formula, symmetry, case, method, remark, total magnetic moment per atom [μ_B/atom]
Hf2TiNbO8, #119, -, PBEsol, -, 0.03
NiP2O6, #162, "(11-20) facet, 6.7 Å thick", LDA+U, not the ground state, 0.22
MnCoAl2, -, "(110) film, about 8 Å thick, with In for the outermost Al", PBEsol, -, 0.63
Cr2SOBr2, -, 2D slab, r2SCAN, -, 1.00
orthorhombic CrVO4, -, "(110) facet, 4.6 Å thick", PBE, -, 0.50
CoCuAl, F-43m, "(110) surface, 3.9 Å film", PBE, -, 0.35
FePt2Ni, #123, "(110) facet, 5.8 Å thick", PBE, -, 1.17
CaCo2P2, #139, "(100) facet, 7.6 Å thick", PBEsol, -, 0.00